Relaxed structures from a DFT study of a free-standing (011) film of 5 cation layers cut from polar orthorhombic (Pmn21) HfO2; indexed on a 3.4 × 5.1 × 3.8 Å cell, bare, faces named by its polarization as cut

They can include metastable forms, forms that only their symmetry keeps from distorting, and reference structures, such as a clean host or a free molecule. Many lattices were held, and may come from another functional. Learned potentials proposed many of the starting structures, and made any amorphous part.

A film (20 Hf and 40 O atoms), relaxed in r2SCAN+rVV10:
60
Lattice="6.8114 0 0 3.4057 6.3776 0 0 0 29.1" pbc="T T F"
O 8.107 4.941 7.011
O 5.066 4.142 7.444
O 6.504 0.889 7.537
Hf 3.059 5.104 7.905
O 2.886 3.034 8.017
O 3.428 0.691 8.115
Hf 4.868 2.233 8.184
Hf 6.727 5.044 8.414
Hf 1.517 1.557 8.453
O 6.869 2.956 8.973
O 4.709 5.994 9.161
O 8.658 5.266 9.491
O 4.667 2.487 10.146
O 1.83 1.823 10.509
O 6.481 4.874 10.72
Hf 6.642 2.757 11.074
O 6.434 0.747 11.252
Hf 4.96 6.193 11.301
Hf 8.476 5.599 11.481
O 3.595 4.694 11.564
Hf 3.366 2.704 11.747
O 3.569 0.581 12.085
O 8.204 3.604 12.263
O 5.313 2.902 12.623
O 1.392 0.196 13.315
O 8.737 5.833 13.689
O 3.145 2.513 13.874
Hf 3.335 0.374 14.224
O 6.53 4.753 14.394
Hf 8.457 3.873 14.476
Hf 5.174 3.23 14.624
O 7.1 2.35 14.706
Hf 6.889 0.351 14.876
O 3.674 4.59 15.226
O 4.893 1.269 15.411
O 2.021 0.53 15.785
O 8.318 4.2 16.477
O 5.427 3.498 16.837
O 6.655 0.144 17.015
Hf 3.454 4.399 17.353
O 3.224 2.409 17.537
Hf 5.154 1.504 17.62
Hf 1.859 0.91 17.799
O 7.196 6.356 17.847
Hf 6.988 4.346 18.026
O 7.149 2.228 18.38
O 4.989 5.28 18.591
O 8.963 4.615 18.953
O 4.972 1.834 19.61
O 2.11 1.107 19.939
O 6.762 4.146 20.127
Hf 5.302 5.544 20.647
Hf 6.903 2.057 20.686
Hf 8.763 4.869 20.915
O 6.797 0.033 20.984
O 3.933 4.067 21.082
Hf 3.76 1.997 21.196
O 7.126 6.213 21.563
O 1.753 2.959 21.656
O 5.523 2.161 22.089
